First-principles data

formula	system	method	remark	smallest-magnitude principal value of the HFC tensor A(¹³⁹La) [MHz]	intermediate-magnitude principal value of the ¹³⁹La hyperfine tensor [MHz]	largest-magnitude principal value of the ¹³⁹La hyperfine tensor [MHz]
hexagonal lanthanum oxide	Ge–vacancy defect pair (GeLa–VLa), charge -1, spin 1/2, about C1 symmetry, nucleus: La with 7 O at 2.33 to 2.73 Å, 2.59 Å from the atom with the most spin	HSE06	this charge is never the stable one; the isotropic part lacks core polarization	-16.8	-16.9	57.4